Simulation summary

- Al₂Ga₂P₃As [Amm2, No. 38], [001]–[010] shear strain: +1.8%: HSE06@PBE computed smallest direct gap 2.159 eV
- MoS₂, isolated sheet: HSEsol computed smallest direct gap 2.243 eV